Within HSE06, AuGaSiSe4 in I-4 is found to have a theoretical minimum direct band gap of 2.142 eV.